Computed values

[PBEsol] FrRbK2Br3Cl in Pm, no. 6 (remark: doubtful): hole mass (harmonic mean over directions) = 1.650 m_e
[WC] Cs3Ag2I in C2/c: hole mass (harmonic mean over directions) = 0.900 m_e
[LAK] CsKO8Br2 in R-3m, no. 166 (remark: doubtful): hole mass (harmonic mean over directions) = 6.989 m_e
[MS2] InAl3P3As in Pm, no. 6: hole mass (harmonic mean over directions) = 0.403 m_e
[PBEsol] In2Ga2AlAs5 in I-4m2 (remark: doubtful: the gap is so narrow that the bands may be inverted): hole mass (harmonic mean over directions) = 0.051 m_e
[PBEsol] Sb2Ga2O4SeS in I4mm: hole mass (harmonic mean over directions) = 0.602 m_e, highest zone-centre vibration of the computed cell = 606.1 cm⁻¹
[WC] Li2PbGeSe4 in I-42m, no. 121: hole mass (harmonic mean over directions) = 0.517 m_e
[r2SCAN] Ba2HgSb2 in Cmc21, no. 36: hole mass (harmonic mean over directions) = 0.209 m_e
[HSE06] CdHg3BeSTe4 in Pm, no. 6: hole mass (harmonic mean over directions) = 0.131 m_e, energy of mixing from Cd4BeSTe4 and Hg4BeSTe4 in the R3m structure = 3.536 meV/atom
[optB86b-vdW] SnB2O3F2 in P31m: hole mass (harmonic mean over directions) = 1.540 m_e
[PBEsol] CaLaAsSe in R3m, no. 160: hole mass (harmonic mean over directions) = 0.569 m_e, shear modulus (Hill average) = 35.06 GPa, Young's modulus (Hill average) = 87.29 GPa, elastic constant C11 = 105.8 GPa, elastic constant C12 = 31.70 GPa
[rev-vdW-DF2] 2H-WTe2 in P63/mmc, sheet, 4 layers (remark: doubtful): hole mass (harmonic mean over directions) = 0.419 m_e
[PBEsol+D3] InAlCl6 in C2, no. 5: hole mass (harmonic mean over directions) = 2.259 m_e
[LDA] AlGaGe2Se2 in P2/m, no. 10: hole mass (harmonic mean over directions) = 0.150 m_e, shear modulus (Hill average) = 22.01 GPa, Young's modulus (Hill average) = 55.37 GPa, highest zone-centre vibration of the computed cell = 392.7 cm⁻¹, energy of mixing from GaGeSe and AlGeSe in the R-3m structure = -3.197 meV/atom, Poisson's ratio (Hill average) = 0.258
[LDA] Mg2GaPN4 in Pmn21 (remark: doubtful): hole mass (harmonic mean over directions) = 1.492 m_e
[r2SCAN] Tl2PdClBr3 in Amm2, no. 38: hole mass (harmonic mean over directions) = 0.551 m_e
[r²SCAN+D4] Lu2S3O in Cm: hole mass (harmonic mean over directions) = 0.955 m_e, energy of mixing from LuO2 and LuS2 in the C2/m structure = 122.0 meV/atom
[HSE06] Sr6AsPSb2 in Pmm2, no. 25: hole mass (harmonic mean over directions) = 0.876 m_e, energy of mixing from Sr3AsSb and Sr3PSb in the Pmmn structure = 1.001 meV/atom
[r²SCAN+D3(BJ)] Hf3TiS4Se4 in Cm: hole mass (harmonic mean over directions) = 0.270 m_e
[LDA] ScIn2N3 in Immm: hole mass (harmonic mean over directions) = 0.428 m_e
[r2SCAN] BaAgBiS3 in P21/m, no. 11 (remark: doubtful): hole mass (harmonic mean over directions) = 1.543 m_e
[HSE06] CoCl3 (cobalt(III) chloride) in C2/m, no. 12, 2D sheet, thickness of 3 layers (remark: doubtful): hole mass (harmonic mean over directions) = 2.847 m_e
[r2SCAN] RaPtBr5Cl in Cm, no. 8: hole mass (harmonic mean over directions) = 1.457 m_e, energy of mixing from RaPtCl6 and RaPtBr6 in the R-3m structure = 3.118 meV/atom
[rVV10] Zr2TiS4Se2 in Cm, no. 8: hole mass (harmonic mean over directions) = 0.268 m_e